Fe4N3 [P-43m] | r²SCAN | net magnetization 0.0 μB per atom
CeSn3 [Pm-3m] | r²SCAN (remark: the magnetic order is undecided) | net magnetization 0.3 μB per atom
Sc2Ni2SnTe [P-4m2] | PBE | net magnetization 0.0 μB per atom
PaCuGe [P63/mmc] | PBEsol | net magnetization 0.0 μB per atom
CaMg2Al2N4 [P4/m] | PBE | net magnetization 0.0 μB per atom
BaHg2Zn2 [I4/mmm] | r²SCAN | net magnetization 0.0 μB per atom
CsCoFeO4 [I-4] | HSE06 | net magnetization 0.0 μB per atom
Cu4AsTe3 [Cmm2] | r²SCAN | net magnetization 0.0 μB per atom
LaMnSnH [P4/nmm] | r2SCAN+rVV10 | net magnetization 0.0 μB per atom
LiLuS2 [I41/amd] | r2SCANh | net magnetization 0.0 μB per atom
Li4H(NH2)3 [C2] | HSE06 | net magnetization 0.0 μB per atom
CoNbCl6 [R3] | r2SCAN+U+rVV10 | net magnetization 0.2 μB per atom
Fe3Al2Ge3 [P-4n2] | LDA | net magnetization 0.0 μB per atom
Cu3ZnAsO8 [R-3m] | r²SCAN | net magnetization 0.0 μB per atom
YZrRh2 [Fm-3m] | r²SCAN | net magnetization 0.0 μB per atom
Na4Ag3Cl7 [R-3m] | r2SCAN+rVV10 | net magnetization 0.0 μB per atom